First-principles data

formula	theory	nearest-neighbour C_ads–Ir_surf distance [Å]	longest C–C bond in the adsorbed species [Å]
CCH2CHCCCH2CHC on Ir(111)	rev-vdW-DF2	1.94	1.54